formula  case  functional  remark  result
amorphous In-Ga-Zn oxide (In:Ga:Zn = 2:1:3)  In atom (bonded to 6 O at 2.08 to 2.30 Å), defect-free, quenched sample 6  HSE06 on r2SCAN geometries  such values missed their lab check, which had only other elements; a learned potential made the glass  C_Q(¹¹⁵In) -260 MHz
amorphous In-Ga-Zn-O (In:Ga:Zn = 5:1:3)  In atom (bonded to 5 O; 3.94 Å from the defect) at an O vacancy holding one H (charge -1; as H on metal; the missing O was bonded to 4 In; nearest metals In at 1.8 Å, In at 1.9 Å, In at 2.1 Å, In at 2.8 Å and Ga at 3.7 Å)  DFT-r2SCAN  such values missed their lab check, which had only other elements; a learned potential made the glass; it may ionize in a larger cell; metals trap two of the electrons, and in HSE06 such forms are almost never as stable as charge +1  C_Q(¹¹⁵In) -316 MHz; asymmetry parameter η of the electric field gradient tensor 0.39